First-principles data

We ran r2SCAN on the fcc Al Σ3(112)[1$\bar{1}$0] symmetric tilt GB with Cu solute (taking the place of aluminum atoms, 5.12 solute atoms per square nanometre) and found that its closest Cu-Al approach is 2.55 Å, its d$_{min}$(Cu-Cu) is 2.82 Å and its dilation normal to the GB plane relative to the clean GB is -0.56 Å.
We ran rev-vdW-DF2 on AlH(CH3)2 adsorbed on Al/Rh-terminated RhAl(110) precovered with 7.9 CH3 per nm² (1.01 nm² cell) and found that its Al–C bond distance in the adsorbate is 1.97 Å and its Al–H bond distance in the adsorbate is 1.61 Å.
We ran HSE06 on a substitutional N impurity at the Se site (N$_{\mathrm{Se}}$) in 2H-WSe$_2$ (μ$_{tot}$(q = 0) = 1 μB, μ$_{tot}$(q = -1) = 0 μB) and found that its (-1/0) defect level above the top of the valence band is 0.33 eV and its (-1/0) defect level below the bottom of the conduction band is 1.10 eV.
When aqueous Ge-O scission with HF as the etching species (Ge(OH)$_3$-OSiH$_3$ cluster for SiGe oxide) (associative pathway, 4 additional explicit waters, etchant concentration 1 mol/L) is calculated with PBE0-D3(BJ)/SMD//B3LYP-D4 (remark: this method missed its lab check), the G(product complex) − G(separated reactants) at 25 °C is 19.5 kJ mol⁻¹.
We ran r²SCAN with half a core hole on an O atom (neighbours Ga at 1.83 Å (which has 4 O), Ga at 1.87 Å (5 O), Ga at 1.97 Å (6 O)) in In-Ga-Zn oxide (amorphous, 1:4:1 metal atomic ratio) (pristine structure from quench run 2, 1 eV line broadening, absolute energy scale set by the measured peak of ZnO) (remark: not checked against measurements; a learned potential made the glass) and found that its X-ray absorption cross-section σ at O K-edge peak 1 of 3 is 1.09 Mb, its maximum cross-section σ$_{max}$ of O K-edge absorption peak 2 of 3 is 0.99 Mb and its O K-edge NEXAFS cross section at the 3rd of 3 maxima is 0.47 Mb.
We ran HSE06 on a Ga–Ga defect pair (Ga$_{\mathrm{Ti}}$–Ga$_{\mathrm{Ti}}$) in rutile TiO$_2$ [P4$_2$/mnm, no. 136] (charge -1, spin 1/2, about C2 symmetry, nucleus: Ti with 6 O at 1.82 to 2.16 Å, 2.16 Å from the atom with the most spin) (remark: this charge is never the stable one) and found that its isotropic part of the ⁴⁷Ti hyperfine tensor is 2.57 MHz, its A$_{dip}$(⁴⁷Ti) (A∥ = A$_{iso}$ + 2A_dip) is -0.15 MHz, its ⁴⁷Ti quadrupolar coupling constant is -14.3 MHz, its asymmetry parameter η is 0.21, its N↑ − N↓ in the atom's Voronoi cell is -0.018 electrons and its s-projected spin magnetization within the atom's PAW sphere is -0.001 electrons.
When oxygen interstitial in low-density a-InGaZnO$_4$ with a density of 5.24 g cm⁻³ (at a site where it rests at charge 0 as a peroxide ion, with O bonded to Zn at 1.96 Å, Zn at 2.10 Å, In at 2.23 Å, and O bonded to Zn at 2.01 Å, In at 2.32 Å) is calculated with HISS (remark: a learned potential made the glass; not checked against measurements, and a related check on crystals missed; a single hole may be bound too weakly; one site in one model; a lower form exists), the effective two-electron correlation energy (U_eff) is -0.65 eV.
When W interstitial in a-Al$_3$O$_3$N (charge state +2, E$_F$ at midgap, averaged over the lowest-energy site of each cell) is calculated with r2SCAN (remark: not checked against measurements; a learned potential made the glass; the glass settled further in some cells), the E$_{sol}$ (ref. bulk W) is 4.99 eV and the solution energy with a gas-phase W atom as reference is -2.94 eV.